At the the study of doping limits (r²SCAN, against HSE06's band edges) level, Sc2GeTe4 (C2/m) shows an n-type pinning energy below the CBM of 0.68 eV and a p-type Fermi level limit above Ev of 0.40 eV.
At the the study of doping limits (r²SCAN+rVV10, against HSE06's band edges) level, InAgTeSe (I2_12_12_1) shows an n-type pinning energy below the CBM of 0.04 eV and a p-type Fermi level limit above Ev of 0.08 eV.